r²SCAN+rVV10 gives ordered Al0.5Ga0.5VO4 (space group Cm) a mixing enthalpy with respect to C2/m AlVO4 and C2/m GaVO4 of 5.110 meV atom⁻¹.
r2SCAN predicts that BeCd2S3 (space group Cmc21) has an ε(0) of 9.
DD-PBE0 predicts that AsVO4 (space group I41/amd) has a computed energy band gap of 2.2 eV.
RPA@r²SCAN gives ZrAg2In (space group F-43m) a ΔH_f of -0.1 eV per atom.
PET-OMat-S (machine-learned potential) predicts that L12 PtCo3 has a ΔH_f of -0.1 eV per atom.
r2SCAN predicts that Hg4Zn2S3Se3 (space group P3m1) (-0.75% biaxial strain in the (0001) plane) has an atomic volume of 25 Å³/atom.
HSE06 predicts that CaRuO4 (space group I41/a) has a computed minimum direct energy gap of 2.209 eV and a largest local magnetic moment (spin contribution) of 0.949 Bohr magnetons.
vdW-DF-cx gives Cs2RbIrCl6 (space group Fm-3m) a computed minimum direct energy gap of 1.997 eV.